With rev-vdW-DF2, we obtain for Al(CH₃CH(CH₂)CH₃)2(Cp)* → Al(CH₃CH(CH₂)CH₃)(Cp)* + CH₃CH(CH₂)CH₃* on the Al/Ni-terminated NiAl(110) surface (remark: this method puts whole depositions too far uphill) a reaction energy (each species adsorbed separately) of -0.20 eV. With ωB97M-V without VV10//ωB97X-D3(BJ), we obtain for gaseous Ru(C2H4)(CO) (name: carbonyl(ethylene)ruthenium) (remark: not checked against measurements; a ground state's spin is unsure) a mean static electronic polarizability of 11.2 Å³. With PBEsol ΔSCF on r2SCAN+rVV10 geometries, we obtain for a Si atom (in CH3Cl2Si; bonded to C and 2 Cl, and to O of the surface) of reacted SiMeCl3 (split into CH3Cl2Si (on Ir and O) and Cl (on Ir)) on Ir(111)-(2×2) with 0.25 ML of O in fcc sites (adsorbed at an areal density of 0.98/nm²) (remark: its lab check passed, but had no case like this; other products may be lower) a core-level Si 2p3/2 binding energy (from the Fermi level, calibrated to one measured line) of 101.30 eV. Calculations on an isolated La⁰–Lu⁰ atom pair (lowest-energy electronic solution found, vs. two non-interacting atoms) with scalar-relativistic LDA (remark: not checked against measurements) yield an interaction energy (0.4 Å apart) of 8472.6 eV, an interaction energy (0.45 Å apart) of 5824.1 eV, an interaction energy (0.5 Å apart) of 4139.0 eV, an interaction energy (0.6 Å apart) of 2239.2 eV, an interaction energy (0.7 Å apart) of 1264.8 eV and an interaction energy (0.8 Å apart) of 743.9 eV. With r2SCAN+rVV10//rev-vdW-DF2, we obtain for bond cleavage in HCOOH* yielding CHOH* and O* on the (0001) facet of Ru after preadsorption of 1.3 C5H4Et per nm² (1.59 nm² surface supercell) (remark: the same calculation in rev-vdW-DF2 missed its lab check on clean surfaces' barriers; an adsorbed state may be short-lived) a reverse activation barrier from the separately adsorbed products of 1.31 eV. With harmonic transition-state theory on optB88-vdW//rev-vdW-DF2, we obtain for MoO(OH)Cl₂(ads) → MoOCl₂(ads) + OH(ads) on Mo₃Si(110) with Si termination (remark: the same calculation in rev-vdW-DF2 missed its lab check on barriers) a log10 of the forward rate constant in s⁻¹ (200 °C) of 9.0, a log10 of the forward rate constant in s⁻¹ (300 °C) of 9.8, a log10 of the forward rate constant in s⁻¹ (400 °C) of 10.3 and a log10 of the backward rate constant in s⁻¹ (300 °C, per site at unit coverages) of 8.4. Calculations on the gas-phase dissociation Fe(CO)3(SMe2)⁻ → Fe(CO)3⁻ + Me2S with ωB97M-V//ωB97X-D3(BJ) (remark: not checked against measurements; a ground state's spin is unsure) yield a dissociation energy at 0 K of 0.86 eV. Calculations on the reaction SiH2Cl2 → SiH2Cl* + Cl* (dissociative adsorption) on Cu(111) clean surface (surface cell area 0.88 nm²) with r2SCAN+rVV10 yield a Bader charge of the reacting Cu atom at the transition state of 0.16 e, a Bader charge of the reacting Si atom at the transition state of 2.02 e and a Bader charge of the reacting Cl atom at the transition state of -0.59 e.